[HSE03] monoclinic ordered Rb₀.₅K₀.₅O₃ [C2/m]: calculated band gap = 0.00 eV
[r2SCAN] Y2PdZnO6 [R-3]: calculated band gap = 2.03 eV
[HSE06] wurtzite AlAs (remark: doubtful: the k-points may have missed a band edge, or a crossing of bands): calculated band gap = 2.43 eV; vs experimental value: AlAs (F-43m): band gap = 2.16 eV (298 K)
[WC] HfZrZn [P63/mmc], on the lattice of HfZrAl: calculated band gap = 0.00 eV
[r2SCAN] trigonal TiSi₃C₄ [P3m1], +0.8% [1-100] uniaxial strain: calculated band gap = 1.19 eV
[HSE06] rhombohedral Pb₂Ge₂STe₃ [R3m]: calculated band gap = 1.01 eV
[r2SCAN+rVV10] orthorhombic NiSc₂P [Amm2]: calculated band gap = 0.00 eV
[PBEsol] rhombohedral Zn₄MgS₂Se₃ [R3m]: calculated band gap = 1.45 eV
[TPSSh] monoclinic InNaRb₂Br₄ [P2/m]: calculated band gap = 3.69 eV
[HSE06] monoclinic Mg₆S₅Te [Cm]: calculated band gap = 2.67 eV
[HSE06] CsK2Cl3 [P-3m1], on the lattice of CsK2Br3: calculated band gap = 5.82 eV
[HISS] orthorhombic SnSrS₃ [Pnma]: calculated band gap = 1.73 eV
[HSE06] triclinic Zr₄YO₉ [P1], 2.5 GPa: calculated band gap = 0.00 eV
[DD-r2SCANH] monoclinic AlAgSe₂O₈ [C2/m]: calculated band gap = 5.58 eV
[HSE06] tetragonal VRb₂F₄ [I4/mmm], (001) plane strained biaxially by +0.5%: calculated band gap = 3.23 eV
[HISS] orthorhombic SnO [Pca2₁], 6 GPa: calculated band gap = 2.04 eV; vs experimental value: SnO (P4/nmm) at ambient pressure: band gap = 0.7 eV